Calculated properties

ScZrTiNbC4 (Imma) | PET-OMAD-S (machine-learned potential) | incompressibility: 224 GPa
TaW3S8 (Imm2), P on the S site (site 4 of 4), 1/16 substitution | PET-OMat-S (machine-learned potential) (remark: doubtful: it includes the strain energy of another functional's geometry) | energy of substitution: 1.83 eV